Na2Li2SSe (P4mm) by PET-OMat-S (machine-learned potential) (remark: without LO-TO splitting) -> highest zone-center phonon frequency 413 cm-1
Zr3PdPtNiAl3 (P-6) by MACE-MPA-0 (machine-learned potential) (remark: without LO-TO splitting) -> highest zone-center phonon frequency 295 cm-1